formula  space group  case  method  remark  incompressibility [GPa]
Co4Ag3 intermetallic  No. 139  -  SevenNet-l3i5 (machine-learned potential)  -  144
TaPd  R-3m  -  HISS  -  209
Sc5Pt4In intermetallic  No. 123  -  PET-OMat-S (machine-learned potential)  -  110
Ge2TiSiO8  No. 47  -  DFT-r2SCAN  -  259
Mo2NbW5 intermetallic  No. 65  at the lattice parameters of Ta2NbW5  PET-MAD-S 1.6 (machine-learned potential)  -  188
TaWNb2Si4Sb4  No. 107  -  PET-OMat-S (machine-learned potential)  -  131
magnesium tin sulfide Mg2SnS4  No. 121  -  BLYP+D3(BJ)  -  35
Ta2Pt9Ni intermetallic  No. 123  -  DFT-r2SCAN  doubtful  256
NiWSb2  P63/mmc  -  DFT-r2SCAN  -  138
Zr2Sn intermetallic  No. 194  at the lattice parameters of Ti2Sn  DFT-PBEsol  -  238
Nb2MoIr  Fm-3m  -  DFT (LDA)  -  268
ZrVCu2Ga4  P4mm  -  DFT-r2SCAN  -  122
cobalt zinc boride Co3Zn2B2  No. 65  at the lattice parameters of Co3Al2B2  DFT-PBEsol  -  188
nickel iridium silicide NiIr2Si2  No. 164  -  PET-OMat-S (machine-learned potential)  -  216
copper gallium telluride CuGa2Te4  No. 121  orthorhombic Fmm2 starting geometry  DFT-r2SCAN  -  35
iron palladium aluminum carbide Fe2PdAlC  No. 123  -  PET-OMat-S (machine-learned potential)  -  168